When Bi_Si in 4H-silicon carbide (4H polytype, Si(h) site, q = +1, no phonon-carrier scattering, defect concentration 1×10²⁰ cm⁻³) is calculated with r2SCAN + T-matrix and Boltzmann transport (remark: this method missed its lab check on dopants that give free carriers; the defect's scattering is probably a little low), the defect contribution to the mean phonon scattering rate at 2 THz is 6.5 ns⁻¹, the defect contribution to the mean phonon scattering rate at 3 THz is 190 ns⁻¹, the defect contribution to the mean phonon scattering rate at 4 THz is 600 ns⁻¹, the defect contribution to the mean phonon scattering rate at 6 THz is 81 ns⁻¹, the defect contribution to the mean phonon scattering rate at 8 THz is 64 ns⁻¹ and the defect contribution to the mean phonon scattering rate at 12 THz is 74 ns⁻¹.
We ran PBEsol (partly with r2SCAN force constants) + T-matrix and Boltzmann transport on Ba_Al in 2H-aluminum nitride (-1 charge state, 1 × 10²⁰ defects per cm³, excluding phonon scattering by free carriers) (remark: the same calculation in r2SCAN missed its lab check on dopants that give free carriers; the defect's scattering is probably a little low; from a small supercell, whose images affect the defect strongly) and found that its defect contribution to the mean phonon scattering rate at 2 THz is 51 ns⁻¹, its defect contribution to the mean phonon scattering rate at 3 THz is 300 ns⁻¹, its defect contribution to the mean phonon scattering rate at 4 THz is 110 ns⁻¹, its defect contribution to the mean phonon scattering rate at 6 THz is 87 ns⁻¹, its defect contribution to the mean phonon scattering rate at 8 THz is 130 ns⁻¹ and its defect contribution to the mean phonon scattering rate at 12 THz is 130 ns⁻¹.
When Sn_As in zinc-blende gallium arsenide in F-43m, no. 216 (-1 charge state, 1 × 10²⁰ defects per cm³, excluding phonon scattering by free carriers) is calculated with r2SCAN + T-matrix and Boltzmann transport (remark: this method missed its lab check on dopants that give free carriers; the defect's scattering is probably a little low), the defect contribution to the mean phonon scattering rate at 0.5 THz is 0.012 ns⁻¹, the defect contribution to the mean phonon scattering rate at 1 THz is 0.27 ns⁻¹, the defect contribution to the mean phonon scattering rate at 1.5 THz is 3.5 ns⁻¹, the defect contribution to the mean phonon scattering rate at 2 THz is 62 ns⁻¹, the defect contribution to the mean phonon scattering rate at 3 THz is 35 ns⁻¹ and the defect contribution to the mean phonon scattering rate at 4 THz is 2.4 ns⁻¹.
We ran PBEsol (partly with r2SCAN force constants) + T-matrix and Boltzmann transport on H_i in α-gallium oxide (+1 charge state, 1 × 10²⁰ defects per cm³, excluding phonon scattering by free carriers) (remark: the same calculation in r2SCAN missed its lab check on dopants that give free carriers; the defect's scattering is probably a little low) and found that its defect contribution to the mean phonon scattering rate at 1.5 THz is 0.65 ns⁻¹, its defect contribution to the mean phonon scattering rate at 2 THz is 2.4 ns⁻¹, its defect contribution to the mean phonon scattering rate at 3 THz is 28 ns⁻¹, its defect contribution to the mean phonon scattering rate at 4 THz is 44 ns⁻¹, its defect contribution to the mean phonon scattering rate at 6 THz is 50 ns⁻¹ and its defect contribution to the mean phonon scattering rate at 8 THz is 80 ns⁻¹.